First-principles data

rhombohedral Bi2Te3 (R-3m), -2.4% uniaxial strain along [1-100]; r2SCAN+D4; E_strained − E_unstrained: 3.309 meV atom⁻¹; σ (uniaxial, tension positive): -1.223 GPa
TaNiCo3Cu (R3m); r²SCAN; ΔH_f: 0.00 eV per atom
monoclinic barium tungsten oxide BaW2O6 (C2/m); HISS+SOC; Debye characteristic temperature from elastic data: 344.2 K
trigonal cadmium mercury zinc selenide CdHg3Zn4Se8 (P3m1), lattice fixed to that of CdHg3Zn4S8; LDA; calculated E_gap: 0.00 eV
trigonal Pb2SnSSe2 (P-3m1), ε_biax = -2% in the (10-10) plane; PBEsol; E_strained − E_unstrained: 5.976 meV atom⁻¹; ⟨σ_∥⟩ (tension positive): -1.818 GPa
trigonal gallium antimonide Ga3Sb2 (P-3m1); r²SCAN; phonon contribution to the basal-plane electrical resistivity at 300 K: 32.91 μΩ·cm; 300 K lattice-scattering resistivity along c: 30.69 μΩ·cm; total EPC strength λ: 0.711; mean free path of electrons at 300 K: 5.975 nm
orthorhombic BaTeSeS (Pmm2); LDA (remark: doubtful: it includes the strain energy of another functional's geometry); mixing enthalpy with respect to P4mm BaTeSe2 and P4mm BaTeS2: 13.51 meV atom⁻¹
trigonal VSnS2Te2 (P3m1); r2SCAN+D3(BJ); net magnetization: 0.22 μB/atom